Calculated properties

Calculations on Mo2C (space group Fd-3m) with DFT (PBEsol) yield a density of 9.307 g cm⁻³, a mean nearest-neighbor separation of 2.108 angstrom, a lattice parameter along the a axis of 8.350 angstrom and an average nearest-neighbor distance at the 3-coordinate Mo site of 2.108 angstrom. In experiments on Mo2C (hexagonal close-packed L'3, P63/mmc), the density is 9.18 g/cm³ (293 K, experimental).